DFT results

* Y2Ni2Al (No. 71): PBEsol density of states within about 0.4 eV of the Fermi level 0.796 states/eV per atom
* Hf2Ga5 (No. 127), (100) facet, slab thickness = 4.7 Å: LDA (remark: doubtful: it includes the strain energy of another functional's geometry) surface energy 1.76 J/m2